| Formula | Symmetry | Theory | Remark | Formation energy [eV per atom] | lab value |
|---|---|---|---|---|---|
| RuTi₃ | Fm-3m, cubic | r2SCAN | - | -0.37 | - |
| RhLiS₂ | P-3m1, trigonal | PBEsol | - | -0.87 | - |
| ordered Ba₀.₅Sr₀.₅PdP | P-3m1, trigonal | MACE-MPA-0 (machine-learned potential) | - | -0.98 | - |
| ZnPt₄Fe | P4/mmm, tetragonal | HSE06 | doubtful: it includes the strain energy of another functional's geometry | -0.47 | - |
| Pb₂V₃Ti₃O | P1, triclinic | LDA | doubtful: it includes the strain energy of another functional's geometry | -0.62 | - |
| zinc-blende AlAs | F-43m | PBEsol+SOC | doubtful: it includes the strain energy of another functional's geometry | -0.43 | formation enthalpy = -27.8 kcal/mol, or -0.603 eV/atom (298 K) |
| AlGaSTeSe | P1, triclinic | LDA | doubtful: it includes the strain energy of another functional's geometry | -0.62 | - |
| tetragonal cesium strontium chloride | - | TPSS | - | -2.37 | - |
| Cd₄RbP₂As | R-3m, rhombohedral | PBEsol | - | -0.19 | - |
| NbZrCN | P3m1, trigonal | PET-OMAD-S (machine-learned potential) | - | -1.05 | - |
| IrPdCuGa | F-43m | BEEF-vdW | doubtful: it includes the strain energy of another functional's geometry | -0.29 | - |
| RhRu₅Ta₆ | C2/m, monoclinic | MS1 | doubtful: it includes the strain energy of another functional's geometry | -0.42 | - |